First-principles data

| Crystal | Case | Theory | Remark | 0 K thermochemical limit for the reaction [eV] |
|---|---|---|---|---|
| electron-induced fragmentation of a free Ga(NH<sub>3</sub>) molecule into a singly charged gallium cation, neutral NH<sub>3</sub> and 2 outgoing electrons | - | CCSD(T)//ωB97X-D3(BJ) | not checked against measurements | 6.29 |
| gas-phase dissociative ionization e⁻ + Ti(CF3)(OMe)3 → Ti(CF3)(OMe)2⁺ (rearranged) + OCH3 + 2 e⁻ | - | PBE0-D3(BJ)//ωB97X-D3(BJ) | not checked against measurements | 10.11 |
| the gas-phase ion-pair formation e⁻ + CF3CH2OH → CF3CHOH⁺ + H⁻ + e⁻ | parent molecule: 2,2,2-trifluoroethanol | PBE0-D3(BJ)//ωB97X-D3(BJ) | not checked against measurements | 11.60 |
| the gas-phase dissociative electron attachment e⁻ + SiCl3(SH) → SiCl3 + SH⁻ | - | CCSD(T)//ωB97X-D3(BJ) | not checked against measurements | 1.57 |
| the gas-phase dissociative electron attachment e⁻ + ZnMe(hmds) → Zn(hmds)⁻ + CH3 | hmds: bis(trimethylsilyl)amido | PBE0-D3(BJ)//ωB97X-D3(BJ) | not checked against measurements | 1.48 |
| the gas-phase dissociative ionization e⁻ + RuCl2(CO) → RuCl2 + CO⁺ + 2 e⁻ | - | ωB97M-V//ωB97X-D3(BJ) | not checked against measurements | 15.35 |
| gas-phase dissociative electron attachment e⁻ + GeCl2(OtBu) → GeCl(OtBu) + Cl⁻ | - | PBE0-D3(BJ)//ωB97X-D3(BJ) | not checked against measurements | -1.52 |
| gas-phase dissociative ionization e⁻ + GeH3Me → GeH3 + CH3⁺ + 2 e⁻ | - | r2SCAN-D4//ωB97X-D3(BJ) | not checked against measurements | 13.21 |
| electron-impact ion-pair formation from gas-phase WSCl<sub>4</sub> giving WCl<sub>4</sub>⁺ and S⁻ | - | ωB97M-V//ωB97X-D3(BJ) | not checked against measurements; unsure, as CCSD(T) disagrees | 9.84 |
| gas-phase EI fragmentation SeO<sub>2</sub>Cl<sub>2</sub> + e⁻ → [SeOCl<sub>2</sub>]⁺ + O + 2e⁻ | - | PBE0-D3(BJ)//ωB97X-D3(BJ) | not checked against measurements | 12.87 |
| process PbOCl<sub>2</sub>(g) + e⁻ → PbOCl(g) + Cl⁺(g) + 2e⁻ | - | PBE0-D3(BJ)//ωB97X-D3(BJ) | not checked against measurements | 14.57 |
| gas-phase dissociative electron attachment e⁻ + Nb(NtBu)Br3 → NbBr3 + NtBu⁻ | - | B2GP-PLYP-D3(BJ)//ωB97X-D3(BJ) | not checked against measurements; the double hybrid and the other functionals disagree | 5.95 |